First-principles data

At the r2SCAN level, Ca₂BiNbO₆ (space group C2/m, #12) (-2% uniaxial strain along [010]) shows a harmonic mean of the directional hole effective masses of 0.539 m_e, an energy relative to the unstrained structure of 2.981 meV/atom and a uniaxial normal stress (compression negative) of -3.185 GPa.
At the r2SCAN level, CaHfN₂O₈ (space group P3̄, #147) (on the lattice of SrHfN2O8) (remark: doubtful) shows a harmonic mean of the directional hole effective masses of 1.800 m_e.
At the MS2 level, CaB2Se4 (space group I4/m) (on the lattice of CaB2S4) shows a harmonic mean of the directional hole effective masses of 0.670 m_e.
At the PBEsol level, Ga3Al2As5 (space group I-4m2) (-1.5% uniaxial strain along [100]) shows a harmonic mean of the directional hole effective masses of 0.144 m_e, an energy relative to the unstrained structure of 1.875 meV/atom and a uniaxial normal stress (compression negative) of -1.702 GPa.
At the r2SCAN level, Na₄Ba₂SrCaBi₄ (space group C2/m, #12) shows a harmonic mean of the directional hole effective masses of 0.134 m_e.
According to rVV10, C16H48Ge4In2P2 (space group P-1) (remark: doubtful) has a harmonic mean of the directional hole effective masses of 5.707 m_e.
At the PBEsol level, Ca₄Mg₂As₂BiSb (space group Cm, #8) shows a harmonic mean of the directional hole effective masses of 0.429 m_e.
At the r2SCAN level, Ga₈P₇Sb (space group I4̄2m, #121) (+1.6% biaxial strain in the (001) plane) shows a harmonic mean of the directional hole effective masses of 0.210 m_e, an energy relative to the unstrained structure of 4.553 meV/atom and an average in-plane stress (tensile positive) of 2.157 GPa.
According to r2SCAN+D3(BJ), SO₂Cl₂ (space group Fdd2, #43) (at 2 GPa) (remark: doubtful: it relaxed to a cell whose proportions differ from the given one's by over 8%) has a harmonic mean of the directional hole effective masses of 3.674 m_e.
According to r2SCAN, Hg2Zn3SSe4 (space group R3m) has a harmonic mean of the directional hole effective masses of 0.201 m_e.
According to HSE06, SrV2O5 (space group Pmmn) (remark: doubtful) has a harmonic mean of the directional hole effective masses of 6.054 m_e.
At the r2SCAN level, Al3B2P5 (space group I-4m2) shows a harmonic mean of the directional hole effective masses of 0.391 m_e.
At the LDA level, KMg₄PAs₂ (space group P4/mmm, #123) (at 2 GPa) shows a harmonic mean of the directional hole effective masses of 0.583 m_e.
At the LDA level, Pb₂Mg₂SSe₃ (space group P4mm, #99) (+3% biaxial strain in the (110) plane) shows a harmonic mean of the directional hole effective masses of 0.260 m_e, an energy relative to the unstrained structure of 17.87 meV/atom and an average in-plane stress (tensile positive) of 3.682 GPa.
According to PBEsol, zircon-type HfSiO₄ (-1.5% uniaxial strain along [110]) has a harmonic mean of the directional hole effective masses of 2.268 m_e, an energy relative to the unstrained structure of 1.295 meV/atom and a uniaxial normal stress (compression negative) of -2.473 GPa.
At the r2SCAN+D3(BJ) level, montroydite (HgO) (-1.5% uniaxial strain along [100]) (remark: doubtful) shows a harmonic mean of the directional hole effective masses of 1.247 m_e.
According to r2SCAN, CsAuHgSe₂ (space group Cmme, #67) (remark: doubtful) has a harmonic mean of the directional hole effective masses of 0.632 m_e.
At the r2SCAN level, TiPdPb (space group F4̄3m, #216) shows a harmonic mean of the directional hole effective masses of 0.794 m_e, a polycrystalline shear modulus in the Voigt-Reuss-Hill approximation of 40.83 GPa, an isotropic Young's modulus in the Voigt–Reuss–Hill (VRH) scheme of 109.9 GPa, a C11 of 161.7 GPa and a C12 of 97.72 GPa.
At the PBEsol level, Na2BaSrB2O6 (space group Cm) (+2% biaxial strain in the (100) plane) (remark: doubtful: two programs disagree under PBEsol) shows a harmonic mean of the directional hole effective masses of 2.614 m_e.
At the WC level, zincblende MgTe (at 1.5 GPa) shows a harmonic mean of the directional hole effective masses of 0.405 m_e.
At the r2SCAN level, GeTiO₃ (space group P4mm, #99) shows a harmonic mean of the directional hole effective masses of 0.650 m_e.
According to r2SCAN, calcium ferrite-type CaAl₂O₄ (space group Pnma, #62) (at 8 GPa) has a harmonic mean of the directional hole effective masses of 1.370 m_e.
According to r2SCAN+D3(BJ), In7GaSe4S4 (space group P3m1) has a harmonic mean of the directional hole effective masses of 0.332 m_e.
At the LDA level, C₈H₆N₂O₂Se₄ (space group P1̄, #2) (+0.8% biaxial strain in the (100) plane) shows a harmonic mean of the directional hole effective masses of 0.461 m_e.
According to rVV10, C₃₁H₁₉N₃ (space group Cc, #9) (at 4.5 GPa) has a harmonic mean of the directional hole effective masses of 2.359 m_e.
At the TASK level, α-N (space group Pa3̄, #205) (-1.2% uniaxial strain along [110]) (remark: doubtful) shows a harmonic mean of the directional hole effective masses of 8.771 m_e.
At the PBEsol level, Lu2S2Te (space group Immm) shows a harmonic mean of the directional hole effective masses of 0.292 m_e.
At the LDA level, C6H4S4 (space group P-1) shows a harmonic mean of the directional hole effective masses of 2.592 m_e.
At the mBJ level, Ga₂Al₄P₅As (space group Cm, #8) shows a harmonic mean of the directional hole effective masses of 0.385 m_e.
According to TASK, InGaSe₂ (space group P3m1, #156) has a harmonic mean of the directional hole effective masses of 0.401 m_e.
At the r2SCAN level, Cd2Ge3O8 (space group C2/m) (remark: doubtful) shows a harmonic mean of the directional hole effective masses of 1.867 m_e.
At the PBEsol level, Zr₄Rh₄SbAs₃ (space group P4̄3m, #215) (-2.25% uniaxial strain along [001]) shows a harmonic mean of the directional hole effective masses of 0.373 m_e, an energy relative to the unstrained structure of 4.661 meV/atom and a uniaxial normal stress (compression negative) of -3.508 GPa.